Simulation summary

* amorphous InGaZnO4 (cooled at 270 K/ps), Zn atom (bonded to 3 O; to 4 O without the defect; 2.18 Å from the defect) at an O vacancy holding two H (charge +2; as one H on metal and a hydroxyl; the missing O was bonded to 2 In, 1 Ga and 1 Zn; nearest metals Ga at 1.7 Å, Zn at 2.2 Å, In at 2.3 Å, In at 2.3 Å and In at 3.7 Å): r2SCAN meta-GGA (remark: not checked against measurements; a learned potential made the glass; without the cell's charged background, about 0.2 eV higher per unit of positive charge; with the core hole its sign may differ) Zn 1s BE shift (initial state only) vs. mean Zn BE of the defect-free film 1.21 eV, Zn 1s binding energy shift in the initial-state approximation, relative to the same atom without the defect 1.17 eV
* amorphous In-Zn-O with In:Zn = 1:1, Zn atom (bonded to 4 O; 3.26 Å from the defect) at an O vacancy holding one H (charge +1; as H on metal; the missing O was bonded to 3 In and 1 Zn; nearest metals In at 2.0 Å, In at 2.3 Å, In at 2.5 Å, Zn at 2.6 Å and Zn at 2.6 Å): r2SCAN meta-GGA (remark: not checked against measurements; a learned potential made the glass; without the cell's charged background, about 0.2 eV higher per unit of positive charge; with the core hole its sign may differ) Zn 1s BE shift (initial state only) vs. mean Zn BE of the defect-free film 0.02 eV, Zn 1s binding energy shift in the initial-state approximation, relative to the same atom without the defect 0.07 eV
* amorphous In-Zn-O with In:Zn = 1:2, Zn atom (bonded to 5 O; 2.98 Å from the defect) at interstitial H (charge +1; as a hydroxyl; nearest metals Zn at 2.5 Å, Zn at 2.6 Å, In at 2.6 Å, In at 2.6 Å and Zn at 2.8 Å): r2SCAN meta-GGA (remark: not checked against measurements; a learned potential made the glass; without the cell's charged background, about 0.2 eV higher per unit of positive charge; with the core hole its sign may differ) Zn 1s BE shift (initial state only) vs. mean Zn BE of the defect-free film 0.09 eV, Zn 1s binding energy shift in the initial-state approximation, relative to the same atom without the defect 0.13 eV
* amorphous In-Zn-O with In:Zn = 1:5, Zn atom (bonded to 3 O and 1 H; to 4 O without the defect; 1.76 Å from the defect) at an O vacancy holding one H (charge -1; as H on metal; the missing O was bonded to 4 Zn; nearest metals Zn at 1.8 Å, Zn at 1.9 Å, Zn at 2.4 Å, Zn at 2.6 Å and Zn at 3.2 Å): r2SCAN meta-GGA (remark: not checked against measurements; a learned potential made the glass; it may ionize in a larger cell; metals trap two of the electrons, and in HSE06 such forms are almost never as stable as charge +1; without the cell's charged background, about 0.2 eV higher per unit of positive charge; with the core hole its sign may differ) Zn 1s BE shift (initial state only) vs. mean Zn BE of the defect-free film 0.47 eV, Zn 1s binding energy shift in the initial-state approximation, relative to the same atom without the defect 0.72 eV
* amorphous Ga-Zn-O with Ga:Zn = 1:1, Zn atom (bonded to 4 O; 3.86 Å from the defect) at an O vacancy (charge +2; the missing O was bonded to 1 Ga and 2 Zn; nearest metals Ga at 1.8 Å, Zn at 2.1 Å, Zn at 2.2 Å, Ga at 3.2 Å and Zn at 3.5 Å): r2SCAN meta-GGA (remark: not checked against measurements; a learned potential made the glass; without the cell's charged background, about 0.2 eV higher per unit of positive charge; with the core hole its sign may differ) Zn 1s BE shift (initial state only) vs. mean Zn BE of the defect-free film 0.85 eV, Zn 1s binding energy shift in the initial-state approximation, relative to the same atom without the defect 0.37 eV
* amorphous In-Ga-Zn oxide (In:Ga:Zn = 1:1:4), Zn atom (bonded to 4 O; 3.13 Å from the defect) at interstitial H (charge -1; as a hydroxyl; nearest metals In at 2.5 Å, Zn at 2.7 Å, Zn at 2.7 Å, Zn at 2.7 Å and Zn at 2.7 Å): r2SCAN meta-GGA (remark: not checked against measurements; a learned potential made the glass; metals trap two of the electrons, and in HSE06 such forms are almost never as stable as charge +1; includes a lasting rearrangement of the glass; without the cell's charged background, about 0.2 eV higher per unit of positive charge; with the core hole its sign may differ) Zn 1s BE shift (initial state only) vs. mean Zn BE of the defect-free film -0.05 eV, Zn 1s binding energy shift in the initial-state approximation, relative to the same atom without the defect -0.27 eV
* a-InGaZnO (In:Ga:Zn = 5:1:3), Zn atom (bonded to 4 O; 2.63 Å from the defect) at an O vacancy holding two H (charge 0; as two H on metals; the missing O was bonded to 3 In and 1 Zn; nearest metals In at 1.9 Å, In at 2.5 Å, In at 2.5 Å, Zn at 2.6 Å and In at 3.6 Å): r2SCAN meta-GGA (remark: not checked against measurements; a learned potential made the glass; with the core hole its sign may differ) Zn 1s BE shift (initial state only) vs. mean Zn BE of the defect-free film -0.01 eV, Zn 1s binding energy shift in the initial-state approximation, relative to the same atom without the defect 0.06 eV
* a-InGaZnO (In:Ga:Zn = 3:2:1), Zn atom (bonded to 4 O; 2.67 Å from the defect) at interstitial H (charge -1; as H on metal; nearest metals In at 1.9 Å, In at 1.9 Å, Zn at 2.7 Å, In at 3.2 Å and In at 3.3 Å): r2SCAN meta-GGA (remark: not checked against measurements; a learned potential made the glass; usually not the lowest form at this charge; without the cell's charged background, about 0.2 eV higher per unit of positive charge; with the core hole its sign may differ) Zn 1s BE shift (initial state only) vs. mean Zn BE of the defect-free film 0.16 eV, Zn 1s binding energy shift in the initial-state approximation, relative to the same atom without the defect -0.09 eV
* amorphous In-Ga-Zn oxide (In:Ga:Zn = 2:1:1), Zn atom (bonded to 4 O; to 5 O without the defect; 2.05 Å from the defect) at an O vacancy (charge 0; the missing O was bonded to 2 Ga and 1 Zn; nearest metals Ga at 1.4 Å, Ga at 1.5 Å, Zn at 2.1 Å, Ga at 2.8 Å and Ga at 3.7 Å): r2SCAN meta-GGA (remark: not checked against measurements; a learned potential made the glass; with the core hole its sign may differ) Zn 1s BE shift (initial state only) vs. mean Zn BE of the defect-free film 0.69 eV, Zn 1s binding energy shift in the initial-state approximation, relative to the same atom without the defect 0.40 eV
* amorphous Ga-Zn-O with Ga:Zn = 1:5, Zn atom (bonded to 3 O; 3.61 Å from the defect) at interstitial H (charge -1; as H on metal; nearest metals Zn at 1.6 Å, Zn at 1.7 Å, Zn at 3.2 Å, Zn at 3.2 Å and Zn at 3.2 Å): r2SCAN meta-GGA (remark: not checked against measurements; a learned potential made the glass; usually not the lowest form at this charge; without the cell's charged background, about 0.2 eV higher per unit of positive charge; with the core hole its sign may differ) Zn 1s BE shift (initial state only) vs. mean Zn BE of the defect-free film 0.57 eV, Zn 1s binding energy shift in the initial-state approximation, relative to the same atom without the defect 0.02 eV
* a-InGaZnO (In:Ga:Zn = 4:2:3), Zn atom (bonded to 4 O; 3.13 Å from the defect) at an O vacancy (charge +2; the missing O was bonded to 2 In, 1 Ga and 1 Zn; nearest metals Zn at 2.0 Å, In at 2.2 Å, Ga at 2.3 Å, In at 2.6 Å and Zn at 3.1 Å): r2SCAN meta-GGA (remark: not checked against measurements; a learned potential made the glass; without the cell's charged background, about 0.2 eV higher per unit of positive charge; with the core hole its sign may differ) Zn 1s BE shift (initial state only) vs. mean Zn BE of the defect-free film -0.01 eV, Zn 1s binding energy shift in the initial-state approximation, relative to the same atom without the defect -0.10 eV
* a-InGaZnO (In:Ga:Zn = 1:1:2), Zn atom (bonded to 3 O; 2.45 Å from the defect) at interstitial H (charge -1; as a hydroxyl; nearest metals Ga at 2.3 Å, Zn at 2.4 Å, Zn at 2.5 Å, Ga at 2.6 Å and In at 2.8 Å): r2SCAN meta-GGA (remark: not checked against measurements; a learned potential made the glass; metals trap two of the electrons, and in HSE06 such forms are almost never as stable as charge +1; includes a lasting rearrangement of the glass; without the cell's charged background, about 0.2 eV higher per unit of positive charge; with the core hole its sign may differ) Zn 1s BE shift (initial state only) vs. mean Zn BE of the defect-free film 1.02 eV, Zn 1s binding energy shift in the initial-state approximation, relative to the same atom without the defect 0.31 eV
* amorphous In-Zn-O with In:Zn = 2:1, Zn atom (bonded to 5 O; 2.79 Å from the defect) at interstitial H (charge -1; as a hydroxyl; nearest metals In at 2.6 Å, Zn at 2.7 Å, In at 2.7 Å, In at 2.7 Å and Zn at 2.8 Å): r2SCAN meta-GGA (remark: not checked against measurements; a learned potential made the glass; it may ionize in a larger cell; metals trap two of the electrons, and in HSE06 such forms are almost never as stable as charge +1; without the cell's charged background, about 0.2 eV higher per unit of positive charge; with the core hole its sign may differ) Zn 1s BE shift (initial state only) vs. mean Zn BE of the defect-free film -0.55 eV, Zn 1s binding energy shift in the initial-state approximation, relative to the same atom without the defect 0.07 eV
* amorphous In-Ga-Zn oxide (In:Ga:Zn = 1:2:1), Zn atom (bonded to 4 O and 1 H; to 4 O without the defect; 1.74 Å from the defect) at interstitial H (charge -1; as H on metal; nearest metals Ga at 1.7 Å, Zn at 1.7 Å, Ga at 2.5 Å, Zn at 2.7 Å and Ga at 3.0 Å): r2SCAN meta-GGA (remark: not checked against measurements; a learned potential made the glass; usually not the lowest form at this charge; includes a lasting rearrangement of the glass; without the cell's charged background, about 0.2 eV higher per unit of positive charge; with the core hole its sign may differ) Zn 1s BE shift (initial state only) vs. mean Zn BE of the defect-free film 0.77 eV, Zn 1s binding energy shift in the initial-state approximation, relative to the same atom without the defect 0.43 eV
* amorphous In-Zn-O with In:Zn = 1:3, Zn atom (bonded to 4 O; 3.90 Å from the defect) at an O vacancy holding one H (charge +1; as H on metal; the missing O was bonded to 1 In and 3 Zn; nearest metals Zn at 2.0 Å, Zn at 2.0 Å, In at 2.4 Å, Zn at 2.4 Å and Zn at 3.2 Å): r2SCAN meta-GGA (remark: not checked against measurements; a learned potential made the glass; without the cell's charged background, about 0.2 eV higher per unit of positive charge; with the core hole its sign may differ) Zn 1s BE shift (initial state only) vs. mean Zn BE of the defect-free film -0.06 eV, Zn 1s binding energy shift in the initial-state approximation, relative to the same atom without the defect 0.18 eV
* a-InGaZnO (In:Ga:Zn = 5:1:6), Zn atom (bonded to 4 O; to 5 O without the defect; 2.12 Å from the defect) at interstitial H (charge -1; as a hydroxyl; nearest metals Zn at 2.1 Å, In at 2.4 Å, Zn at 2.5 Å, Zn at 2.6 Å and Zn at 2.9 Å): r2SCAN meta-GGA (remark: not checked against measurements; a learned potential made the glass; the structure isn't a minimum in HSE06; it may ionize in a larger cell; metals trap two of the electrons, and in HSE06 such forms are almost never as stable as charge +1; includes a lasting rearrangement of the glass; without the cell's charged background, about 0.2 eV higher per unit of positive charge; with the core hole its sign may differ) Zn 1s BE shift (initial state only) vs. mean Zn BE of the defect-free film 0.54 eV, Zn 1s binding energy shift in the initial-state approximation, relative to the same atom without the defect 0.43 eV